Computed values

Calculations on LiTi3O6 in P-3m1 with PBE+D3(BJ) yield a net spin moment of 0.10 μB/atom.